Simulation summary

1. bilayer of H-MoSTe (S-Mo-Te from the bottom) sliding from AbA BaB to AbA CbC stacking, atomic planes listed from the bottom, A/B/C for anions and a/b/c for cations: r2SCAN+rVV10 (remark: not checked against measurements) magnitude of the electrostatic potential step across a lone H-MoSTe layer on this lattice 1.521 V